Si(100)-(2×1) with Cl-saturated dimers (1 Cl on each dimer Si), one impact of a neutral 25 eV Ar atom, incident along the normal, on a line that passes 1.91 Å from Si 1.2 Å below the top and 0.14 Å from Si 2.5 Å below the top, slab at 0 K, depths below the host's highest atom, negative above it
functional: r2SCAN molecular dynamics
remark: the slab is thin for this impact; one trajectory, not a mean
instantaneous penetration depth of the projectile at 557.2 fs: 3.27 Å

W(100) without adsorbates, one impact of a neutral 25 eV He atom, incident at 90° to the surface plane, undeflected path 1.19 and 1.11 Å from W atoms at the top and 1.5 Å below it, respectively, target temperature 0 K, depth increasing inward from the highest host atom
functional: r2SCAN molecular dynamics
remark: one trajectory, not a mean
instantaneous penetration depth of the projectile at 0.4 fs: -3.27 Å
instantaneous penetration depth of the projectile at 2.2 fs: -2.62 Å
instantaneous penetration depth of the projectile at 4.1 fs: -1.97 Å
instantaneous penetration depth of the projectile at 6 fs: -1.32 Å
instantaneous penetration depth of the projectile at 8 fs: -0.68 Å
instantaneous penetration depth of the projectile at 10.2 fs: -0.06 Å